RaAg2Cl6 (Immm) | DFT (r2SCAN) | E_form -1.30 eV per atom
ordered LiTa1.5Nb1.5O8 (#5) | r²SCAN+D3(BJ) (remark: doubtful: it includes the strain energy of another functional's geometry) | E_form -2.97 eV per atom
ordered Mo0.5W0.5TiSi2 (#25) | DFT-PBEsol | E_form -0.40 eV per atom
NbBrCl (#156) | r²SCAN+D3(BJ) (remark: doubtful: the cells may be in different spin or electronic states, so their differences needn't come from the stated change) | E_form -1.10 eV per atom
TaIrCuAl (#216) | mBEEF | E_form -0.57 eV per atom
ordered Al0.75Ga0.25Te (#221) | DFT-PBEsol | E_form -0.24 eV per atom
NbRh2Cu (#225) | SevenNet-l3i5 (machine-learned potential) | E_form -0.37 eV per atom
M'-lutetium tantalate (#13) | r²SCAN+D3(BJ) | E_form -3.56 eV per atom